First-principles data

Q: What does DFT-PBEsol give for In5ZnRh2 (space group P42/m)?
A: The elastic constant C33 is 117.4 GPa, the elastic constant C44 is 58.26 GPa, the Poisson's ratio (Hill average) is 0.294, the longitudinal speed of sound in a polycrystal is 4.316 km/s, the transverse speed of sound in a polycrystal is 2.332 km/s and the elastic Debye temperature is 280.6 K.

Task: estimate the DFT-PBEsol result for SrNi4In2 (space group I4/mcm).
Answer: elastic constant C33 156.8 GPa, elastic constant C44 31.65 GPa, Poisson's ratio (Hill average) 0.344, longitudinal speed of sound in a polycrystal 4.053 km/s, transverse speed of sound in a polycrystal 1.979 km/s and elastic Debye temperature 257.6 K

Q: What does DFT-PBEsol give for YGe2TaO8 (space group I-4m2)?
A: The elastic constant C33 is 452.1 GPa, the elastic constant C44 is 79.09 GPa, the highest zone-centre vibration of the computed cell is 880.4 cm⁻¹, the Poisson's ratio (Hill average) is 0.315, the longitudinal speed of sound in a polycrystal is 7.011 km/s and the transverse speed of sound in a polycrystal is 3.646 km/s.

Task: estimate the DFT-PBEsol result for RhWNb6 (space group I4/mmm).
Answer: elastic constant C33 332.3 GPa, elastic constant C44 75.51 GPa, Poisson's ratio (Hill average) 0.338, longitudinal speed of sound in a polycrystal 5.514 km/s, transverse speed of sound in a polycrystal 2.729 km/s and elastic Debye temperature 356.4 K

Q: What does DFT-PBEsol give for Ga5In2P3Sb4 (space group R3m)?
A: The elastic constant C33 is 116.8 GPa, the elastic constant C44 is 28.57 GPa, the Poisson's ratio (Hill average) is 0.267 and the Vickers hardness (empirical estimate) is 4.860 GPa.

Q: What does DFT-HSE06 give for Ag6SrBa2 (space group P6/mmm)?
A: The elastic constant C33 is 32.45 GPa, the elastic constant C44 is 16.96 GPa and the Poisson's ratio (Hill average) is 0.302.

Q: What does DFT-PBEsol give for MgAg2SiTe4 (space group I-42m)?
A: The elastic constant C33 is 56.00 GPa, the elastic constant C44 is 19.61 GPa, the Poisson's ratio (Hill average) is 0.363, the longitudinal speed of sound in a polycrystal is 3.506 km/s, the transverse speed of sound in a polycrystal is 1.626 km/s and the elastic Debye temperature is 174.6 K.

Task: estimate the DFT-PBEsol result for ZnSr4Ba (space group P4/mmm).
Answer: elastic constant C33 18.93 GPa, elastic constant C44 11.57 GPa, Poisson's ratio (Hill average) 0.255, longitudinal speed of sound in a polycrystal 2.698 km/s, transverse speed of sound in a polycrystal 1.548 km/s and elastic Debye temperature 144.6 K

Q: What does DFT-PBEsol give for PdNiCuIn2 (space group P3m1)?
A: The elastic constant C33 is 220.1 GPa, the elastic constant C44 is 18.91 GPa and the Poisson's ratio (Hill average) is 0.402.

Q: What does DFT-PBEsol give for ordered Hf0.5Zr0.25Ti0.25N (space group R-3m)?
A: The elastic constant C33 is 457.6 GPa, the elastic constant C44 is 209.6 GPa, the Poisson's ratio (Hill average) is 0.238, the longitudinal speed of sound in a polycrystal is 7.003 km/s, the transverse speed of sound in a polycrystal is 4.108 km/s and the elastic Debye temperature is 609.5 K.

Task: estimate the DFT-PBEsol result for Rh2BaGeP (space group I4mm).
Answer: elastic constant C33 95.14 GPa, elastic constant C44 39.41 GPa, Poisson's ratio (Hill average) 0.259, longitudinal speed of sound in a polycrystal 4.518 km/s, transverse speed of sound in a polycrystal 2.575 km/s and elastic Debye temperature 313.3 K

Q: What does DFT-PBEsol give for Ta2Nb5N7 (space group P-6m2)?
A: The elastic constant C33 is 817.5 GPa, the elastic constant C44 is 238.9 GPa and the Poisson's ratio (Hill average) is 0.221.

Task: estimate the DFT-PBEsol result for tetragonal WO3 (space group P4/nmm) (remark: doubtful: two programs disagree under PBEsol).
Answer: elastic constant C33 240.5 GPa, Poisson's ratio (Hill average) 0.273 and longitudinal speed of sound in a polycrystal 6.813 km/s

Task: estimate the DFT-PBEsol result for Hg4BeSe5 (space group I-4).
Answer: elastic constant C33 71.90 GPa, elastic constant C44 26.91 GPa and Poisson's ratio (Hill average) 0.349

Q: What does DFT-PBEsol give for Y2Ir3Rh (space group R-3m)?
A: The elastic constant C33 is 341.8 GPa, the elastic constant C44 is 82.53 GPa, the Poisson's ratio (Hill average) is 0.310, the longitudinal speed of sound in a polycrystal is 4.899 km/s, the transverse speed of sound in a polycrystal is 2.570 km/s and the elastic Debye temperature is 330.0 K.

Q: What does DFT-HSE06 give for ordered Hf0.5Zr0.5Au (space group P4mm)?
A: The elastic constant C33 is 212.7 GPa, the elastic constant C44 is 83.13 GPa, the Poisson's ratio (Hill average) is 0.295, the longitudinal speed of sound in a polycrystal is 4.098 km/s, the transverse speed of sound in a polycrystal is 2.211 km/s and the elastic Debye temperature is 272.5 K.

Q: What does DFT-PBEsol give for Mg5Sc3 (space group I4/mmm)?
A: The elastic constant C33 is 58.07 GPa, the elastic constant C44 is 51.98 GPa, the Poisson's ratio (Hill average) is 0.270, the longitudinal speed of sound in a polycrystal is 5.938 km/s, the transverse speed of sound in a polycrystal is 3.335 km/s and the elastic Debye temperature is 391.9 K.

Task: estimate the vdW-DF-cx result for ScRu2Ge2 (space group I4/mmm).
Answer: elastic constant C33 221.9 GPa, elastic constant C44 29.93 GPa and Poisson's ratio (Hill average) 0.380

Q: What does DFT-PBEsol give for Sc2LaNO2 (space group P-3m1)?
A: The elastic constant C33 is 317.2 GPa, the elastic constant C44 is 130.4 GPa, the Poisson's ratio (Hill average) is 0.210, the longitudinal speed of sound in a polycrystal is 7.554 km/s, the transverse speed of sound in a polycrystal is 4.575 km/s and the elastic Debye temperature is 647.8 K.

Task: estimate the DFT-PBEsol result for Au6Zn8Ga (space group R-3).
Answer: elastic constant C33 177.0 GPa, elastic constant C44 25.82 GPa, Poisson's ratio (Hill average) 0.392, longitudinal speed of sound in a polycrystal 3.603 km/s, transverse speed of sound in a polycrystal 1.519 km/s and elastic Debye temperature 199.1 K

Task: estimate the WC result for Al2SiSe (space group I-42d).
Answer: elastic constant C33 93.48 GPa, elastic constant C44 39.14 GPa, Poisson's ratio (Hill average) 0.289, longitudinal speed of sound in a polycrystal 6.062 km/s, transverse speed of sound in a polycrystal 3.303 km/s and elastic Debye temperature 381.5 K

Q: What does DFT-PBEsol give for Al3BN2P2 (space group P3m1)?
A: The elastic constant C33 is 316.9 GPa, the elastic constant C44 is 53.96 GPa, the Poisson's ratio (Hill average) is 0.275, the Vickers hardness (empirical estimate) is 11.09 GPa, the longitudinal speed of sound in a polycrystal is 9.054 km/s and the transverse speed of sound in a polycrystal is 5.043 km/s.

Task: estimate the DFT-PBEsol result for Ni7GaP2 (space group I4/mmm).
Answer: elastic constant C33 298.9 GPa, elastic constant C44 101.2 GPa, Poisson's ratio (Hill average) 0.326, longitudinal speed of sound in a polycrystal 6.331 km/s, transverse speed of sound in a polycrystal 3.219 km/s and elastic Debye temperature 478.4 K

Task: estimate the DFT (LDA) result for Sc4Y (space group I4/m).
Answer: elastic constant C33 74.74 GPa, elastic constant C44 41.25 GPa, Poisson's ratio (Hill average) 0.300, longitudinal speed of sound in a polycrystal 4.948 km/s, transverse speed of sound in a polycrystal 2.645 km/s and elastic Debye temperature 305.7 K

Task: estimate the rVV10 result for AlGeTe3 (space group P-31m).
Answer: elastic constant C33 32.27 GPa, elastic constant C44 6.23 GPa and Poisson's ratio (Hill average) 0.286

Q: What does DFT-PBEsol give for Ag2CuTaTe4 (space group P-42m)?
A: The elastic constant C33 is 52.02 GPa, the elastic constant C44 is 13.59 GPa, the Poisson's ratio (Hill average) is 0.269, the longitudinal speed of sound in a polycrystal is 2.544 km/s, the transverse speed of sound in a polycrystal is 1.431 km/s and the elastic Debye temperature is 154.2 K.

Task: estimate the DFT-PBEsol result for AlAgZr (space group P-62m).
Answer: elastic constant C33 172.6 GPa, elastic constant C44 76.78 GPa, Poisson's ratio (Hill average) 0.303, longitudinal speed of sound in a polycrystal 5.393 km/s, transverse speed of sound in a polycrystal 2.866 km/s and elastic Debye temperature 361.7 K

Q: What does DFT-PBEsol give for GaCu2PdSc4 (space group R-3m)?
A: The elastic constant C33 is 181.0 GPa, the elastic constant C44 is 39.89 GPa, the Poisson's ratio (Hill average) is 0.316, the longitudinal speed of sound in a polycrystal is 5.210 km/s, the transverse speed of sound in a polycrystal is 2.703 km/s and the elastic Debye temperature is 348.9 K.

Q: What does optB88-vdW give for Nb2TaZr (space group P4/mmm)?
A: The elastic constant C33 is 187.7 GPa, the elastic constant C44 is 23.26 GPa and the Poisson's ratio (Hill average) is 0.410.

Q: What does DFT-PBEsol give for In3CuPd2La3 (space group P-62m)?
A: The elastic constant C33 is 108.1 GPa, the elastic constant C44 is 46.80 GPa, the Poisson's ratio (Hill average) is 0.339, the longitudinal speed of sound in a polycrystal is 3.773 km/s, the transverse speed of sound in a polycrystal is 1.864 km/s and the elastic Debye temperature is 219.0 K.

Q: What does AM05 give for ordered Mg0.5Zn0.25Cd0.25S0.75Se0.25 (space group P4/mmm)?
A: The elastic constant C33 is 150.0 GPa, the elastic constant C44 is 41.15 GPa, the Poisson's ratio (Hill average) is 0.246, the longitudinal speed of sound in a polycrystal is 5.570 km/s, the transverse speed of sound in a polycrystal is 3.231 km/s and the elastic Debye temperature is 401.0 K.

Task: estimate the DFT-PBEsol result for La3IrNi2Zn3 (space group P-62m).
Answer: elastic constant C33 128.6 GPa, elastic constant C44 42.32 GPa, Poisson's ratio (Hill average) 0.334, longitudinal speed of sound in a polycrystal 3.810 km/s, transverse speed of sound in a polycrystal 1.902 km/s and elastic Debye temperature 236.0 K